Formula & Symmetry & Case & Method & Remark & Result \\
\hline
ordered W$_{0.4}$Mo$_{0.6}$ & C2/m & - & r2SCAN & - & DOS within ~0.2 eV of E$_{F}$ 0.515 states/eV per atom \\
TiTaNbC$_{3}$ (11$\bar{2}$0) surface & P3m1 & film thickness 6.2 Å & LDA & - & DOS within ~0.2 eV of E$_{F}$ 0.467 states/eV per atom \\
Ta2MoSi6 & C222 & (001) surface, 6.5 Å film & PBEsol & - & DOS within ~0.2 eV of E$_{F}$ 0.829 states/eV per atom \\
In (10$\bar{1}$1) surface & R$\bar{3}$m & film thickness 5.8 Å & PBE & doubtful & DOS within ~0.2 eV of E$_{F}$ 0.669 states/eV per atom \\
anti-rutile Ti$_{2}$N (100) surface & - & film thickness 7.4 Å & PBE & - & DOS within ~0.2 eV of E$_{F}$ 1.156 states/eV per atom \\
tetragonal IrV (110) surface & - & film thickness 9.6 Å & PBE & - & DOS within ~0.2 eV of E$_{F}$ 1.138 states/eV per atom \\
Au (001) surface & I4/mmm & film thickness 7.2 Å & PBEsol & doubtful & DOS within ~0.2 eV of E$_{F}$ 0.320 states/eV per atom \\
1T-IrTe$_{2}$ (10$\bar{1}$1) surface & - & film thickness 8.6 Å & LDA & - & DOS within ~0.2 eV of E$_{F}$ 0.652 states/eV per atom \\
NiAs-type MnTe (10$\bar{1}$0) surface & - & film thickness 3.7 Å & PBE & not the ground state & DOS within ~0.2 eV of E$_{F}$ 0.719 states/eV per atom; spin polarisation in the vicinity of the Fermi level 23.40 %; largest local magnetic moment (spin contribution) 3.880 μB \\
PdNb$_{2}$S$_{6}$ & C2/m & sheet, 2-layer slab & vdW-DF-cx & - & DOS within ~0.2 eV of E$_{F}$ 0.164 states/eV per atom \\
Hf$_{2}$GaSi (100) surface & Pmn2$_{1}$ & film thickness 5.6 Å & PBEsol & - & DOS within ~0.2 eV of E$_{F}$ 0.745 states/eV per atom \\
Ni$_{2}$ZnGa & - & (110) film, around 8 angstroms thick, outermost gallium swapped out for silicon & PBE & - & DOS within ~0.2 eV of E$_{F}$ 0.615 states/eV per atom \\
PdNi$_{3}$ & Pmmm & - & PBEsol & - & DOS within ~0.2 eV of E$_{F}$ 1.655 states/eV per atom; spin polarisation in the vicinity of the Fermi level -78.69 %; Voigt–Reuss–Hill shear modulus 87.34 GPa; isotropic Young's modulus in the Voigt–Reuss–Hill (VRH) scheme 231.0 GPa; largest local magnetic moment (spin contribution) 0.698 μB \\
Ge$_{3}$C & P3m1 & - & PBE+D3(BJ) & - & DOS within ~0.2 eV of E$_{F}$ 0.191 states/eV per atom; mean Fermi velocity ⟨v$_{F}$⟩ 4.697 10⁵ m/s \\
C40 TaSi2 & P6422 & (0001) surface, 8.7 Å film & revPBE & - & DOS within ~0.2 eV of E$_{F}$ 0.735 states/eV per atom \\
NiIrGe (001) surface & P4/nmm & film thickness 6.1 Å & PBE & - & DOS within ~0.2 eV of E$_{F}$ 1.108 states/eV per atom \\
EuO & Fm-3m & (001) surface, 5.1 Å film & PBE & doubtful & DOS within ~0.2 eV of E$_{F}$ 1.035 states/eV per atom; spin polarisation in the vicinity of the Fermi level 87.90 % \\
FeB-type TiSi (001) surface & Pnma & film thickness 7.4 Å & r2SCAN & - & DOS within ~0.2 eV of E$_{F}$ 0.952 states/eV per atom \\
Ru$_{2}$PtNi (110) surface & P4mm & film thickness 5.7 Å & r2SCAN & - & DOS within ~0.2 eV of E$_{F}$ 1.179 states/eV per atom \\
hexagonal close-packed Ti & - & - & r2SCAN & - & DOS within ~0.2 eV of E$_{F}$ 0.901 states/eV per atom; mean Fermi velocity ⟨v$_{F}$⟩ 3.162 10⁵ m/s \\
WPb$_{2}$ (0001) surface & P6$_{2}$22 & film thickness 12.7 Å & LDA & - & DOS within ~0.2 eV of E$_{F}$ 0.805 states/eV per atom \\
BaFe$_{2}$S$_{3}$ (110) surface & Cmcm & film thickness 6.8 Å & PBE & doubtful & DOS within ~0.2 eV of E$_{F}$ 0.811 states/eV per atom \\
MnFe$_{3}$ (010) surface & Cmmm & film thickness 6.0 Å & PBE & doubtful & DOS within ~0.2 eV of E$_{F}$ 1.175 states/eV per atom; spin polarisation in the vicinity of the Fermi level -25.13 %; largest local magnetic moment (spin contribution) 2.533 μB \\
LiPd2Sn & Fm-3m & (110) surface, 8.9 Å film & r2SCAN+rVV10 & - & DOS within ~0.2 eV of E$_{F}$ 0.378 states/eV per atom \\